Computed values

| compound | symmetry | case | method | remark | result | experimental value |
|---|---|---|---|---|---|---|
| TiNb2TaC4 | P4/mmm | tungsten replacing titanium, doped with 25% tungsten | GGA-PBEsol | - | density of states within about 0.4 eV of the Fermi level 0.345 states/eV per atom | - |
| Bi2Sb2SeTe5 | P2/m | - | DFT-LDA | - | energy of mixing from Sb4SeTe5 and Bi4SeTe5 in the P2/m structure 3.721 meV/atom; median energy of the optical transitions 1.747 eV | - |
| ilmenite CdSnO3 | - | rhenium replacing cadmium, 1 of 8 replaced | AM05 | doubtful: the moment doesn't fit the electron count, so bands are partly filled on this k-mesh | net spin moment of the cell 2.555 μB; largest spin moment on one atom 2.079 μB | - |
| CsGeTaS5 | P-1 | - | r²SCAN | - | computed band gap 1.37 eV | CsGeTaS5 (triclinic): band gap 1.99 eV |
| Ti2Ru4PtAl3 | Cm | Ga substituting for Al (next to 3 Al, 8 Ru and 3 Ti), 1 in 9 | HSE | - | density of states within about 0.4 eV of the Fermi level 0.265 states/eV per atom | - |
| Mg6In2Ga | P-62m | - | r2SCAN+SOC | - | density of states within about 0.2 eV of the Fermi level 0.326 states/eV per atom | - |
| Fe4Co7Pt3 | P4mm | - | EAM (force field) | doubtful: it relaxed to a cell whose proportions differ from the given one's by over 8% | elastic constant C44 120.8 GPa; Poisson's ratio (Hill average) 0.361 | - |
| Cr3NbTi2N6 | P3m1 | - | PBEsol+DMFT | - | largest lasting moment of a d shell in the paramagnet 2.694 μB; largest instantaneous moment of a d shell 2.961 μB | - |
| Rh4Pt5Zn | P4/mmm | (110) surface, 5.8 Å film | TM | - | work function 5.30 eV | - |
| 1T-PdSe2 | - | (11-20) surface plane, 3.8 Å slab | DFT-LDA | doubtful: it includes the strain energy of another functional's geometry | surface energy 0.60 J/m2 | - |
| HfPt2Cu | I4/mmm | (100) surface plane, 5.9 Å slab | r2SCAN+SOC | - | work function 4.64 eV | - |
| TiNbGaC | P-3m1 | neutral Ga vacancy, 32-atom cell, from the pure elements | PET-OMat-S (machine-learned potential) | - | formation energy 2.65 eV | - |
| LaAsS | Pnma | selenium replacing sulfur, 1 of 8 replaced | GGA-PBEsol | - | computed gap between filled and empty levels 0.026 eV | - |
| Rh2Ni3 | R-3m | - | GGA-PBEsol | - | lowest optical phonon at the zone centre (negative if imaginary) 77.31 cm⁻¹ | - |
| MgS2 | Pa-3 | (001) surface plane, 9.1 Å slab | HSE | - | surface energy 0.42 J/m2 | - |
| Ti3Ru2 | P4/mmm | - | MACE-MPA-0 (machine-learned potential) | - | elastic constant C44 74.55 GPa; Poisson's ratio (Hill average) 0.305; longitudinal speed of sound in a polycrystal 6.373 km/s; transverse speed of sound in a polycrystal 3.376 km/s; elastic Debye temperature 455.1 K | - |